cubic Rb2S, uniaxial strain ε = +0.75% along [001] by rSCAN => conduction-band effective mass 0.35 mₑ
CdPbSe2 in R-3m by PW91 => conduction-band effective mass 0.19 mₑ